* rhombohedral PbCdSe<sub>2</sub> (R-3m, no. 166): r2SCAN directional harmonic mean hole mass ⟨1/m<sub>h</sub>*⟩⁻¹ 0.489 m₀
* trigonal In<sub>2</sub>Ga<sub>2</sub>Sb<sub>3</sub>As (P3m1, no. 156): r2SCAN frequency of the lowest Γ-point optical mode (negative values denote imaginary frequencies) 31.69 1/cm